Compound & Space group & Theory & Bulk modulus K [GPa] \\
\hline
SnSi5 (tin silicide) & C2/m, monoclinic & GFN1-xTB (tight binding) & 82 \\
AuCu3-type YSn3 & Pm-3m, cubic & r2SCAN meta-GGA & 63 \\